α-Al2O3 (R-3c), F on O's site next to Y on Al's site, charge 0, spin 1/2, about C1 symmetry | PBEsol on HSE06 geometries (remark: this charge is never the stable one) | N↑ − N↓ summed over all Al atoms 0.33 electrons | N↑ − N↓ summed over all F atoms 0.11 electrons | N↑ − N↓ summed over all O atoms 0.27 electrons | N↑ − N↓ summed over all Y atoms 0.29 electrons